Simulation summary

When a monoclinic MoTe2(001) contact to hexagonal YSF(0001) is calculated with r2SCAN+rVV10 with HSE06 band edges (remark: this method failed a lab check: a barrier's change between two metals on one substrate), the n-type Schottky barrier height is 1.33 eV and the p-type Schottky barrier height is 2.20 eV.